DFT results

Within hybrid DFT (HSE06), ordered Al₀.₅In₀.₅P₀.₂₅As₀.₂₅Sb₀.₅ (space group #42) (remark: doubtful: it includes the strain energy of another functional's geometry) is found to have a mixing energy relative to In₄PAsSb₂ and Al₄PAsSb₂ in the I4̄2m structure of 10.47 meV atom⁻¹.